compound  symmetry  case  method  remark  binding energy (positive if they attract) [eV]
Rh  Fm-3m, no. 225  pair of carbon and nitrogen interstitials, 108-site supercell, C–N distance 4.67 Å, no shared host neighbors, C coordinated by 6 Rh and N by 6 Rh  r2SCAN meta-GGA  not checked against measurements  -0.026